First-principles data

* tetragonal YOF, Mg substituting for Y: r²SCAN with HSE06 band edges (remark: further charges may be stable) zero-phonon energy for electron capture at a centre of charge 0 5.24 eV, Franck–Condon shift for electron capture at charge 0 1.69 eV, mean phonon energy of the q → q − 1 electron-capture transition with q = 0 52 meV, Huang–Rhys factor (lower bound) for electron capture in the 0 charge state 32.3, configuration-coordinate crossing-point barrier for electron capture by the 0 charge state 1.86 eV, photoluminescence peak energy for radiative recombination of a conduction-band electron with the defect in charge state 0 3.55 eV